DFT results

Q: What does HSE06 on r²SCAN geometries give for a hydroxyl's H at interstitial H (charge -1; with two electrons trapped on metals) in amorphous In-Ga-Zn oxide (In:Ga:Zn = 2:1:1) (remark: such values missed their lab check, which had only other elements; a learned potential made the glass; most sites may ionize in a larger cell; some sites aren't minima in HSE06; most sites include a lasting rearrangement of the glass; most sites are probably less stable than at charge +1)?
A: The arithmetic mean of the ²H C_Q magnitudes at the 4 sites where the O carrying the H is bound to 1 In and 1 Ga is 0.219 MHz, the size of the quadrupole coupling C_Q of ²H (mean over the 3 sites where its O is bonded to 1 In, 1 Ga and 1 Zn) is 0.265 MHz and the arithmetic mean of the ²H C_Q magnitudes at the 3 sites where the O carrying the H is bound to 1 In and 2 Zn is 0.193 MHz.

Q: What does HSE06 on r²SCAN geometries give for an H on metal at an O vacancy holding one H (charge +1) in low-density non-crystalline InGaZnO₄ (mass density 5.24 g/cm³) (remark: such values missed their lab check, which had only other elements; a learned potential made the glass; some sites aren't minima in HSE06; some sites include a lasting rearrangement of the glass)?
A: The ²H C_Q magnitude (mean of 24 sites) is 0.070 MHz, the minimum magnitude of the ²H quadrupolar coupling constant C_Q over 24 sites is 0.045 MHz, the ²H C_Q magnitude (max. of 24 sites) is 0.097 MHz, the 1σ scatter of absolute ²H C_Q values over 24 sites is 0.015 MHz, the size of the quadrupole coupling C_Q of ²H (mean over the 4 sites where it's bonded to 1 Ga) is 0.074 MHz and the size of the quadrupole coupling C_Q of ²H (mean over the 3 sites where it's bonded to 2 Ga) is 0.076 MHz.

Task: estimate the HSE06 on r²SCAN geometries result for an H on metal at an O vacancy holding one H (charge -1; with two electrons trapped on metals) in amorphous 5:1:3 indium-gallium-zinc oxide (remark: such values missed their lab check, which had only other elements; a learned potential made the glass; most sites may ionize in a larger cell; most sites are probably less stable than at charge +1).
Answer: ²H C_Q magnitude (mean of 6 sites) 0.067 MHz, minimum magnitude of the ²H quadrupolar coupling constant C_Q over 6 sites 0.036 MHz, ²H C_Q magnitude (max. of 6 sites) 0.089 MHz and 1σ scatter of absolute ²H C_Q values over 6 sites 0.023 MHz

Task: estimate the HSE06 on r²SCAN geometries result for an H on metal at an O vacancy holding one H (charge +1) in amorphous 1:2:1 indium-gallium-zinc oxide (remark: such values missed their lab check, which had only other elements; a learned potential made the glass; some sites include a lasting rearrangement of the glass).
Answer: ²H C_Q magnitude (mean of 12 sites) 0.069 MHz, minimum magnitude of the ²H quadrupolar coupling constant C_Q over 12 sites 0.046 MHz, ²H C_Q magnitude (max. of 12 sites) 0.092 MHz and 1σ scatter of absolute ²H C_Q values over 12 sites 0.015 MHz